DFT results

Co4GeSi in C2/m, in the unit cell of Pt4GeSi
functional: DFT (r2SCAN)
magnetic moment per atom: 0.88 Bohr magnetons per atom

tetragonal Mn2Sb in P4/nmm, -1.5% uniaxial strain along [001]
functional: DFT-PBE
computed electronic band gap: 0.00 eV

ReS2Se2Ti in P-6m2, ε_biax = -1.5% in the (0001) plane
functional: PBE+D3(BJ)
remark: doubtful
magnetic moment per atom: 0.09 Bohr magnetons per atom

S2SeSn3 in Immm, ε_biax = -3% in the (100) plane
functional: revPBE
remark: doubtful: the gap is so narrow that the bands may be crossed or inverted
computed smallest valence-to-conduction band gap at the same k-point: 0.416 eV